{"formula": "Sr2UPbO6", "sg": "Fm-3m", "xc": "r²SCAN", "theoretical energy band gap [eV]": 1.02}
{"formula": "BrCdCl2Rb", "sg": "P4/mmm", "xc": "GGA-PBEsol", "theoretical energy band gap [eV]": 1.27}